First-principles data

Formula	Space group	System	Method	Result
Cl<sub>3</sub>RbSc	No. 62	-	HSEsol	computed E<sub>g</sub>^dir 1.47 eV; computed E<sub>g</sub> (with SOC) 1.38 eV; theoretical density 2.97 g/cm³; energy relative to competing phases 66 meV atom⁻¹
NdTa<sub>2</sub>Zr<sub>3</sub>	No. 123	-	DFT-r2SCAN	volume 23.4 Å3/atom
AuCrMg<sub>2</sub>	No. 225	-	DFT-r2SCAN	volume 17.6 Å3/atom
CuPtTa(013)	No. 62	-	DFT-r2SCAN	γ<sub>surf</sub> 2.44 J m⁻²
CsFeO<sub>2</sub>	No. 4	-	r2SCAN+U	modulus of rigidity 21 GPa; E 54 GPa
PSSi<sub>3</sub>	No. 12	-	r2SCAN+rVV10	volume 21.1 Å3/atom
B<sub>4</sub>C<sub>3</sub>Ta<sub>2</sub>TiW<sub>2</sub>	No. 187	-	DFT-r2SCAN	formation energy per atom -0.62 eV per atom
Al<sub>2</sub>Mn<sub>6</sub>MoTi<sub>3</sub>(10-11)	No. 156	-	DFT-r2SCAN	γ<sub>surf</sub> 2.21 J m⁻²
ScAs3S6	P3	-	r2SCAN+rVV10	total magnetic moment per atom 0.00 μB/atom
BaZn4	I4/mmm	no spin	DFT-r2SCAN	volume 22.0 Å3/atom
K<sub>2</sub>[B(OH)<sub>3</sub>](C<sub>4</sub>H<sub>2</sub>O<sub>4</sub>)	No. 19	(001) face	DFT-r2SCAN	γ<sub>surf</sub> 0.15 J m⁻²
GaN<sub>3</sub>Ti<sub>4</sub>	No. 194	-	DFT-r2SCAN	formation energy per atom -1.65 eV per atom
AsF<sub>6</sub>NO<sub>6</sub>Zr<sub>2</sub>	No. 109	-	DFT-r2SCAN	computed electronic band gap 2.80 eV
LaS<sub>4</sub>V	No. 11	-	r2SCAN+rVV10	total magnetic moment per atom 0.00 μB/atom
Ru2OBr2Cl4	C2/m	(001) surface	r2SCAN+rVV10	γ<sub>surf</sub> 0.14 J m⁻²
H<sub>2</sub>MgNi	No. 123	-	DFT-r2SCAN	modulus of rigidity 56 GPa; E 143 GPa